Computed values

TiN by PW91 -> DOS near E_F (about ±0.2 eV) 0.406 states/eV per atom, average electron speed at the Fermi level 7.282 10⁵ m/s
InAl₃N₃As (P3m1) by r²SCAN+D3(BJ) (remark: doubtful: the k-mesh, or the interpolation on it, may be too coarse) -> DOS near E_F (about ±0.2 eV) 0.125 states/eV per atom
ZrVN2 (P-3m1), -1.5% biaxial strain in the (0001) plane by DFT (PBEsol) -> DOS near E_F (about ±0.2 eV) 0.654 states/eV per atom, average electron speed at the Fermi level 3.348 10⁵ m/s, energy relative to the unstrained structure 5.920 meV/atom, average in-plane stress (σ_xx + σ_yy)/2 (tensile > 0) -6.663 GPa
MoReTe₄ (P6̄m2), under 6 GPa pressure by optB88-vdW -> DOS near E_F (about ±0.2 eV) 0.608 states/eV per atom
L12 LuGa₃ by DFT (PBEsol) -> DOS near E_F (about ±0.2 eV) 0.379 states/eV per atom, average electron speed at the Fermi level 7.912 10⁵ m/s, Voigt–Reuss–Hill shear modulus 45.67 GPa, aggregate Young's modulus Y (VRH) 115.0 GPa, elastic tensor component C11 138.8 GPa, elastic tensor component C12 49.73 GPa
Ir₂GaSb (P6̄m2), applied [112̄0]–[11̄00] shear of +3% by DFT (PBE) -> DOS near E_F (about ±0.2 eV) 0.400 states/eV per atom, average electron speed at the Fermi level 7.265 10⁵ m/s, energy relative to the unstrained structure 1.915 meV/atom, shear stress σ_s 1.092 GPa
Ta₂NbSi₆ (C222), (001) plane strained biaxially by -1.5% by TPSS -> DOS near E_F (about ±0.2 eV) 0.381 states/eV per atom
Nb2CN (P4/mmm) by DFT (LDA) -> DOS near E_F (about ±0.2 eV) 0.444 states/eV per atom, average electron speed at the Fermi level 7.776 10⁵ m/s
TaSnSe₄, 2D slab by DFT (LDA) -> DOS near E_F (about ±0.2 eV) 0.502 states/eV per atom
rock-salt NbN by DFT (r2SCAN) -> DOS near E_F (about ±0.2 eV) 0.476 states/eV per atom, average electron speed at the Fermi level 8.490 10⁵ m/s
TiCoNiAl (P4mm) by DFT (PBE) -> DOS near E_F (about ±0.2 eV) 0.971 states/eV per atom, average electron speed at the Fermi level 2.583 10⁵ m/s
FePd (R3̄m), ε_biax = -3% in the (0001) plane, all other strains zero by DFT (PBEsol) -> DOS near E_F (about ±0.2 eV) 0.719 states/eV per atom, average electron speed at the Fermi level 4.440 10⁵ m/s, spin polarization P close to the Fermi level -55.83 %, maximum local spin moment 2.749 Bohr magnetons, energy relative to the unstrained structure 37.33 meV/atom, average in-plane stress (σ_xx + σ_yy)/2 (tensile > 0) -16.19 GPa; vs experiment: unstrained FePd (P4/mmm): ordered moment = 2.9 μB (for Fe, neutron diffraction)
Ir4SiGe3 (Pm), on the lattice of Ni4SiGe3 by DFT (LDA) -> DOS near E_F (about ±0.2 eV) 0.481 states/eV per atom
Sn2SSe (P3m1) by DFT (PBEsol) -> DOS near E_F (about ±0.2 eV) 0.127 states/eV per atom
damiaoite (PtIn₂), (001) plane strained biaxially by -1% by DFT (PBE) -> DOS near E_F (about ±0.2 eV) 0.395 states/eV per atom, average electron speed at the Fermi level 11.06 10⁵ m/s, energy relative to the unstrained structure 1.517 meV/atom, average in-plane stress (σ_xx + σ_yy)/2 (tensile > 0) -1.103 GPa
ordered Ge₀.₇₅Sn₀.₂₅ (P3m1) by DFT (PBE) -> DOS near E_F (about ±0.2 eV) 0.083 states/eV per atom
Ni (Fm-3m) by DFT (PBE) -> DOS near E_F (about ±0.2 eV) 1.689 states/eV per atom, average electron speed at the Fermi level 2.826 10⁵ m/s, spin polarization P close to the Fermi level -79.50 %, maximum local spin moment 0.629 Bohr magnetons; vs experiment: ordered moment = 0.6 μB (fcc, for Ni, 0 K, neutron diffraction)
LaCBr, 2D slab by DFT (PBE) -> DOS near E_F (about ±0.2 eV) 0.343 states/eV per atom
YNbSe₂Te₂ (P6̄m2) by rev-vdW-DF2 (remark: doubtful) -> DOS near E_F (about ±0.2 eV) 0.993 states/eV per atom
BaSrZrNbO₆ (F4̄3m) by DFT (PBEsol) -> DOS near E_F (about ±0.2 eV) 0.198 states/eV per atom
HfCrN2 (P4/mmm) by LAK -> DOS near E_F (about ±0.2 eV) 0.311 states/eV per atom, average electron speed at the Fermi level 6.098 10⁵ m/s, spin polarization P close to the Fermi level 38.39 %, maximum local spin moment 3.049 Bohr magnetons
Hf (Im-3m) by DFT (LDA) -> DOS near E_F (about ±0.2 eV) 1.607 states/eV per atom, average electron speed at the Fermi level 4.471 10⁵ m/s
Ni₄Zn₃Si₃ (Pm) by DFT (PBEsol) -> DOS near E_F (about ±0.2 eV) 0.264 states/eV per atom
NaLiFe2Sb2 (P4mm), on the lattice of NaLiFe2As2 by DFT (PBEsol) -> DOS near E_F (about ±0.2 eV) 0.781 states/eV per atom, maximum local spin moment 1.304 Bohr magnetons